Computed values

formula & case & method & remark & O 1s BE shift (initial state only) vs. mean O BE of the defect-free film [eV] & initial-state chemical shift of the O 1s XPS binding energy from the same atom's defect-free value [eV] \\
\hline
InGaZnO$_{4}$ with an amorphous structure & O atom (bonded to 2 In, 1 Ga and 1 Zn; 2.80 Å from the defect) at an O vacancy holding one H (charge +1; as H on metal; the missing O was bonded to 3 In and 1 Ga; nearest metals Ga at 1.9 Å, In at 2.2 Å, In at 2.4 Å, In at 2.6 Å and Ga at 3.6 Å) & r²SCAN & not checked against measurements; a learned potential made the glass; without the cell's charged background, about 0.2 eV higher per unit of positive charge; with the core hole its sign may differ & -0.33 & 0.16 \\